Simulation summary

Task: estimate the rev-vdW-DF2 result for trigonal Mg2Al2Se3Te2 (P-3m1).
Answer: calculated energy band gap 1.7 eV